compound  case  functional  remark  result
clean TiN(100) surface  reaction [C6H5N]H* + Ru(EtCp)(NC4H4) → [C6H5N]Ru(NC4H4)* + EtCpH (Ru(EtCp)(NC4H4) = (ethylcyclopentadienyl)(pyrrolyl)ruthenium) at a full inhibitor layer of aniline (bound by aniline → C6H6N* + ½ H2; 4.5 per nm²), less one molecule per cell,, at a gas pressure of 10 Pa, in a 1.78 nm² simulation cell  transition-state theory on optB88-vdW//r²SCAN+rVV10  not checked against measurements; from a constrained structure, not a true saddle; the final products' energy is unknown; with estimated vibrations  log10 of the net turnover frequency in s⁻¹ at 150 °C, neglecting competing reactions -28.1; log10 of the net turnover frequency in s⁻¹ at 250 °C, neglecting competing reactions -22.9; log10 of the net turnover frequency in s⁻¹ at 350 °C, neglecting competing reactions -19.3
clean Mo(110) surface  reaction C2H5O* → C2H5* + O* at a full inhibitor layer of ethanol (bound by EtOH → C2H5O* + ½ H2; 5.9 per nm²), slab cell with a surface area of 1.54 nm²  transition-state theory on optB88-vdW//r²SCAN+rVV10  r2SCAN+rVV10 missed its lab check on layers' densities and losses; the loss may only thin the layer; the product can fall back, so it assumes a further step that takes 1 s; the products may lie far above their lowest places; the reference surface relaxed to a lower form; the top and products are at different molecules of the layer; with estimated vibrations  log10 of the net turnover frequency in s⁻¹ at 150 °C, neglecting competing reactions 4.4; log10 of the net turnover frequency in s⁻¹ at 250 °C, neglecting competing reactions 6.1; log10 of the net turnover frequency in s⁻¹ at 350 °C, neglecting competing reactions 5.7; log10 of the net turnover frequency in s⁻¹ at 450 °C, neglecting competing reactions 4.9
amorphous HfO2 with 6.7 OH per nm²  reaction O-H* + LaCp3 → O-La(C5H5)2* + CpH (LaCp3 = tris(cyclopentadienyl)lanthanum) at a full inhibitor layer of aniline (bound by aniline + OH* → C6H6N* + H2O; 4.2 per nm²), less one molecule per cell,, 1.19 nm² cell, gas at 10 Pa  transition-state theory on optB88-vdW//r²SCAN+rVV10  not checked against measurements; a surface atom is drawn up, over an unknown barrier; an unconfirmed saddle; one patch of a glass that a learned potential made; with estimated vibrations  log10 of the net turnover frequency in s⁻¹ at 150 °C, neglecting competing reactions -8.6; log10 of the net turnover frequency in s⁻¹ at 250 °C, neglecting competing reactions -7.2; log10 of the net turnover frequency in s⁻¹ at 350 °C, neglecting competing reactions -6.4
clean Ru(0001) surface  reaction Hf(NMe2)4 → C8H23HfN4* + H* (by C-H scission; Hf(NMe2)4 = tetrakis(dimethylamido)hafnium) at a full inhibitor layer of butylsilane (bound by SiH3(nBu) → SiC4H10* + H2; 6.3 per nm²), at a gas pressure of 10 Pa, in a 1.57 nm² simulation cell  transition-state theory on r²SCAN+rVV10  not checked against measurements; a surface atom is drawn up, over an unknown barrier; from a constrained structure, not a true saddle; the final products' energy is unknown; the inhibitors move aside, over an unknown barrier; the reference layer relaxed to a lower form; with estimated vibrations  log10 of the net turnover frequency in s⁻¹ at 150 °C, neglecting competing reactions -84.4; log10 of the net turnover frequency in s⁻¹ at 250 °C, neglecting competing reactions -69.6; log10 of the net turnover frequency in s⁻¹ at 350 °C, neglecting competing reactions -59.4
OH-terminated disordered RuO2 layer on Ru(0001) at 3.8 OH/nm², modelling native ruthenium oxide  reaction C5H7O2* + H2O → Hacac + OH* at a full inhibitor layer of acetylacetone (enol) (bound by Hacac + OH* → C5H7O2* + H2O; 2.5 per nm²), at a gas pressure of 10 Pa, in a 1.57 nm² simulation cell  transition-state theory on r²SCAN+rVV10  this method missed its lab check on layers' densities and losses; a higher saddle may lie on the way; a structure isn't fully relaxed; an unconfirmed saddle; its electronic state is in doubt; one patch of a glass that a learned potential made; the loss may only thin the layer; the saddle covers only an earlier part of the step  log10 of the net turnover frequency in s⁻¹ at 150 °C, neglecting competing reactions -1.6; log10 of the net turnover frequency in s⁻¹ at 250 °C, neglecting competing reactions 1.2; log10 of the net turnover frequency in s⁻¹ at 350 °C, neglecting competing reactions 1.7; log10 of the net turnover frequency in s⁻¹ at 450 °C, neglecting competing reactions 1.8
hydroxylated rutile SnO2(110), with 4.7 terminal OH and 4.7 bridging OH per nm²  reaction Mo(CO)6 → Mo(CO)5* + CO, at a gas pressure of 10 Pa, in a 1.29 nm² simulation cell  transition-state theory on HSE06-D3(BJ)//r²SCAN+rVV10  r2SCAN+rVV10 missed its lab check on sticking probabilities; sensitive to the slab's thickness  log10 of the net turnover frequency in s⁻¹ at 150 °C, neglecting competing reactions -9.8; log10 of the net turnover frequency in s⁻¹ at 250 °C, neglecting competing reactions -7.9; log10 of the net turnover frequency in s⁻¹ at 350 °C, neglecting competing reactions -6.6; log10 of the net turnover frequency in s⁻¹ at 450 °C, neglecting competing reactions -5.6
clean Cu(111) surface  reaction [C6H6N]* + TiI4 → I* + [C6H6N]TiI3 at a full inhibitor layer of aniline (bound by aniline → C6H6N* + ½ H2; 5.4 per nm²), less one molecule per cell,, at a gas pressure of 10 Pa, in a 1.48 nm² simulation cell  transition-state theory on r²SCAN+rVV10  not checked against measurements; a lower path may exist; from a constrained structure, not a true saddle; the final products' energy is unknown; with estimated vibrations  log10 of the net turnover frequency in s⁻¹ at 250 °C, neglecting competing reactions -19.5; log10 of the net turnover frequency in s⁻¹ at 400 °C, neglecting competing reactions -15.3; log10 of the net turnover frequency in s⁻¹ at 550 °C, neglecting competing reactions -12.6
a-SiO2 (4.1 OH/nm²)  reaction AlH3(NMe3) → AlH3* + NMe3 (AlH3(NMe3) = trihydrido(trimethylamine)aluminium) at a full inhibitor layer of (dimethylamino)trimethylsilane (bound by SiMe3(NMe2) + H* → SiC3H9* + C2H7N; 2.8 per nm²), at a gas pressure of 10 Pa, in a 1.45 nm² simulation cell  transition-state theory on HSE06-D3(BJ)//r²SCAN+rVV10  not checked against measurements; from a constrained structure, not a true saddle; one patch of a glass that a learned potential made; the products lie above the transition state; the slab has a lower form; with estimated vibrations  log10 of the net turnover frequency in s⁻¹ at 150 °C, neglecting competing reactions -2.9; log10 of the net turnover frequency in s⁻¹ at 250 °C, neglecting competing reactions -1.7; log10 of the net turnover frequency in s⁻¹ at 350 °C, neglecting competing reactions -1.0
bare amorphous Al2O3  reaction Ru(tmm)(CO)3 → Ru(tmm)(CO)2* + CO (Ru(tmm)(CO)3 = tricarbonyl(trimethylenemethane)ruthenium) at a full inhibitor layer of aniline (bound by aniline → C6H6N* + H*; 2.7 per nm²), 1.11 nm² cell, gas at 10 Pa  transition-state theory on HSE06-D3(BJ)//r²SCAN+rVV10  not checked against measurements; an unconfirmed saddle; one patch of a glass that a learned potential made; with estimated vibrations  log10 of the net turnover frequency in s⁻¹ at 150 °C, neglecting competing reactions -20.5; log10 of the net turnover frequency in s⁻¹ at 250 °C, neglecting competing reactions -16.5; log10 of the net turnover frequency in s⁻¹ at 350 °C, neglecting competing reactions -13.7
amorphous MoO3 with 4.1 OH per nm² (a model of molybdenum's native oxide), carrying the product of Ru(cymene)(chd) → Ru(cymene)* + chd  reaction Ru(cymene)* + H2 → RuH(cymene)* + H* (with that H on an atom that held the fragment), at a gas pressure of 10 Pa, in a 1.46 nm² simulation cell  transition-state theory on r²SCAN+rVV10  not checked against measurements; a lower path may exist; from a constrained structure, not a true saddle; includes a rearrangement of the surface; one patch of a glass that a learned potential made; the precursor's own reaction is doubtful; the product can fall back, so it assumes a further step that takes 1 s; with estimated vibrations  log10 of the net turnover frequency in s⁻¹ at 150 °C, neglecting competing reactions -8.4; log10 of the net turnover frequency in s⁻¹ at 250 °C, neglecting competing reactions -8.8; log10 of the net turnover frequency in s⁻¹ at 350 °C, neglecting competing reactions -9.0; log10 of the net turnover frequency in s⁻¹ at 450 °C, neglecting competing reactions -9.1
Si(100)-(2×1), with one H on each dimer atom, carrying the product of Mo(PhEt)2 → Mo(PhEt)* + PhEt (with further changes of bonds)  reaction MoH2(PhEt)* + H2 → MoH3(PhEt·H)*, at a gas pressure of 10 Pa, in a 1.18 nm² simulation cell  transition-state theory on rev-vdW-DF2//r²SCAN+rVV10  not checked against measurements; a lower path may exist; the precursor's own reaction is doubtful; the product can fall back, so it assumes a further step that takes 1 s  log10 of the net turnover frequency in s⁻¹ at 150 °C, neglecting competing reactions -17.4; log10 of the net turnover frequency in s⁻¹ at 250 °C, neglecting competing reactions -16.1; log10 of the net turnover frequency in s⁻¹ at 350 °C, neglecting competing reactions -15.3; log10 of the net turnover frequency in s⁻¹ at 450 °C, neglecting competing reactions -14.6
amorphous Si3N4 with 4.3 F and 4.3 NH per nm²  reaction N-H* + Hf(OtBu)4 → N-Hf(OtBu)3* + tBuOH (Hf(OtBu)4 = tetrakis(tert-butoxo)hafnium), 1.16 nm² cell, gas at 10 Pa  transition-state theory on optB88-vdW//r²SCAN+rVV10  r2SCAN+rVV10 missed its lab check on sticking probabilities; crowded by its periodic images; its edge-sharing tetrahedra may be unusually reactive; one patch of a glass that a learned potential made; the slab has a lower form  log10 of the net turnover frequency in s⁻¹ at 150 °C, neglecting competing reactions 3.6; log10 of the net turnover frequency in s⁻¹ at 250 °C, neglecting competing reactions 3.0; log10 of the net turnover frequency in s⁻¹ at 350 °C, neglecting competing reactions 1.7; log10 of the net turnover frequency in s⁻¹ at 450 °C, neglecting competing reactions 0.8
clean W(110) surface  reaction [C4H9S]* + WF6 → F* + [C4H9S]WF5* at a full inhibitor layer of butanethiol (bound by BuSH → C4H9S* + ½ H2; 6.1 per nm²), at a gas pressure of 10 Pa, in a 1.48 nm² simulation cell  transition-state theory on optB88-vdW//r²SCAN+rVV10  not checked against measurements; a higher saddle may lie on the way; an inhibitor lifts off the surface, over an unknown barrier; from a constrained structure, not a true saddle; includes a rearrangement of the surface; the adsorbed precursor is ionized, so this holds only at about one per cell; the product can fall back, so it assumes a further step that takes 1 s; the top may be a constrained point on the way into the layer; with estimated vibrations  log10 of the net turnover frequency in s⁻¹ at 250 °C, neglecting competing reactions -14.6; log10 of the net turnover frequency in s⁻¹ at 400 °C, neglecting competing reactions -14.5; log10 of the net turnover frequency in s⁻¹ at 550 °C, neglecting competing reactions -14.4
bare cubic-phase TaN(100) with a distortion  reaction C2H3O2* + H2 → AcOH + H* at a full inhibitor layer of acetic acid (bound by AcOH → C2H3O2* + ½ H2; 5.2 per nm²), at a gas pressure of 10 Pa, in a 1.54 nm² simulation cell  transition-state theory on r²SCAN+rVV10  this method missed its lab check on layers' densities and losses; a structure isn't fully relaxed; the ideal slab's distortion is peculiar to this cell; the top comes before the co-reactant splits  log10 of the net turnover frequency in s⁻¹ at 150 °C, neglecting competing reactions -26.0; log10 of the net turnover frequency in s⁻¹ at 250 °C, neglecting competing reactions -19.5; log10 of the net turnover frequency in s⁻¹ at 350 °C, neglecting competing reactions -15.1; log10 of the net turnover frequency in s⁻¹ at 450 °C, neglecting competing reactions -12.0
(0001)-oriented wurtzite ZnO with a hydroxyl-terminated surface carrying 5.6 bridged OH groups/nm²  reaction [C6H5N]H* + Ru(EtCp)2 → [C6H5N]Ru(EtCp)* + EtCpH (Ru(EtCp)2 = bis(ethylcyclopentadienyl)ruthenium) at a full inhibitor layer of aniline (bound by aniline + OH* → C6H6N* + H2O; 4.9 per nm²), less one molecule per cell,, at a gas pressure of 10 Pa, in a 1.44 nm² simulation cell  transition-state theory on r²SCAN+rVV10  not checked against measurements; from a constrained structure, not a true saddle; the final products' energy is unknown; the polar slab has an unscreened field; with estimated vibrations  log10 of the net turnover frequency in s⁻¹ at 150 °C, neglecting competing reactions -69.1; log10 of the net turnover frequency in s⁻¹ at 250 °C, neglecting competing reactions -56.0; log10 of the net turnover frequency in s⁻¹ at 350 °C, neglecting competing reactions -47.1
wurtzite CoO(0001) with 5.7 bridging OH per nm² (a model of native cobalt oxide)  reaction O-H* + MoO2Cl2 → O-MoO2Cl* + HCl at a full inhibitor layer of 3-hexyne (bound by hexyne + H* → C6H11*; 2.8 per nm²), at a gas pressure of 10 Pa, in a 1.40 nm² simulation cell  transition-state theory on r²SCAN+rVV10  not checked against measurements; a higher saddle may lie on the way; an unconfirmed saddle; the separated products may be too high; with estimated vibrations  log10 of the net turnover frequency in s⁻¹ at 250 °C, neglecting competing reactions -7.8; log10 of the net turnover frequency in s⁻¹ at 400 °C, neglecting competing reactions -6.2; log10 of the net turnover frequency in s⁻¹ at 550 °C, neglecting competing reactions -5.1